formula, symmetry, theory, result
KNbMoO6, R3m, "r2SCAN, static, by perturbation theory", powder-averaged static SHG coefficient 27.71 pm/V; maximum static SHG coefficient for parallel polarizations 37.01 pm/V
LiLaF4, I-4, r²SCAN, density ρ 4.28 g/cm^3; E_coh per atom 5.37 eV/atom
cubic CuCs2SbCl6, -, r2SCAN+rVV10, "m_h* along the heaviest direction 0.46 m₀; energy separation between the highest and second-highest valence bands at the VBM k-point 0.61 eV; minimum CB to CB+1 separation ΔE_min around the CBM 1.89 eV; closest approach in energy of the top valence band to the next lower band around the VBM 0.51 eV; maximum electron or hole effective mass over all directions 0.46 m₀; DOS effective mass (electron or hole, whichever is larger) 1.23 m₀"
monoclinic rubidium tantalate, C2/m, r²SCAN, density ρ 6.27 g/cm^3; decomposition energy (negative if stable) -14 meV atom⁻¹; E_coh per atom 6.30 eV/atom
AlGeTe, R-3m, vdW-DF3-opt2, mean atomic volume 28.3 Å³ per atom
CuRaH2, I4/mcm, r²SCAN, density ρ 7.02 g/cm^3; decomposition energy (negative if stable) 213 meV atom⁻¹; E_coh per atom 2.70 eV/atom; D(E_F) 0.30 per eV per atom
ZrNa2Br6, P-31m, r2SCAN+rVV10, ħω_ph at 90% of cumulative ionic screening 32 meV
Cd3SnSe5, C222, DD-RSH-CAM with spin-orbit coupling, theoretical minimum direct energy gap less the fundamental gap with the dielectric-dependent range-separated hybrid DD-RSH-CAM 0.00 eV